First-principles data

Task: estimate the DFT (PBEsol) result for Ru4Ni2AlIn5 (I4/mmm).
Answer: formation energy -0.08 eV per atom

Q: What does HSEsol give for Li4RaSb2 (R-3m) (-1% biaxial strain in the (0001) plane)?
A: The lowest zone-center optical phonon frequency (negative if imaginary) is 61.92 cm⁻¹.

Task: estimate the DFT (PBEsol) result for orthorhombic ScInN₂ (#59) (at p = 6 GPa) (remark: without LO-TO splitting).
Answer: top zone-centre optical mode 589 cm⁻¹

Q: What does WC give for Rb2AuLiSe2 (C2/m)?
A: The formation energy is -0.88 eV per atom.

Task: estimate the DFT (PBEsol) result for tetragonal MgScIrPt (#99).
Answer: compression modulus 155 GPa

Task: estimate the DFT (PBEsol) result for trigonal SrAg₂Se₂ (#164).
Answer: compression modulus 57 GPa

Task: estimate the r2SCAN meta-GGA result for monoclinic Ga₂BAlN₃Sb (#6) (fixed Ga₂BAlN₃As cell).
Answer: lowest zone-center optical phonon frequency (negative if imaginary) -82.26 cm⁻¹

Task: estimate the DFT (PBEsol) result for tetragonal CoNi₃ (#139).
Answer: calculated band gap Eg 0.00 eV